compound  system  theory  remark  activation barrier from the adsorbed reactant [eV]
MoCl2(a) → MoCl(a) + Cl(a) on the Mo(110) facet  -  optB88-vdW//rev-vdW-DF2  the same calculation in rev-vdW-DF2 missed its lab check  0.40
elementary step Al(CH3)3* → Al(CH3)2* + CH3* on Rh(111) at an Cl precoverage of 6.0 nm⁻²  supercell area of 1.01 nm²  RPBE//rev-vdW-DF2  the layer rearranges into a higher form than its reference, and a lower one may exist; the reactant is unbound in this method, so this means little  0.01
decomposition of adsorbed IrO(Me-amd) to adsorbed Ir(Me-amd) and adsorbed O on iridium (111)  Me-amd: N,N'-dimethylacetamidinate  rev-vdW-DF2  this method missed its lab check; the barrier may be far too high, as the path may not begin at the reactant's lowest pose  1.08
MoOBr4* dissociation to MoBr4* + O* over the hexagonal MoSi2(10-11) surface with Si termination  -  RPBE//rev-vdW-DF2  the surface itself rearranges; only an estimate, as no saddle converged; further bonds break past the saddle  0.37
the reaction SiClN(C(CH3)(NCH3))(CH3)* → SiN(C(CH3)(NCH3))(CH3)* + Cl* on Ru/Si-terminated CsCl-type RuSi(110)  -  RPBE//rev-vdW-DF2  the surface itself rearranges  1.02
CCHOH(a) → CCHO(a) + H(a) on the Ru(0001) facet  -  RPBE//rev-vdW-DF2  -  0.75
surface reaction CH2CN_ads → CH2_ads + CN_ads at the Ni/Si-terminated (111) surface of NiSi  -  optB88-vdW//rev-vdW-DF2  the same calculation in rev-vdW-DF2 missed its lab check  2.00
reaction Ti(N(CH3)2)* → Ti(CH3NCH2)* + H* on Si/Ti-terminated C54-TiSi2(131) (axes a < b < c)  -  optB88-vdW//rev-vdW-DF2  the same calculation in rev-vdW-DF2 missed its lab check; the barrier may be too low, as DFT didn't follow the whole path  0.64
the reaction CH3C(CH)O* → CH3CCH* + O* on N/Ti-terminated TiN(100)  -  rev-vdW-DF2  this method missed its lab check  1.57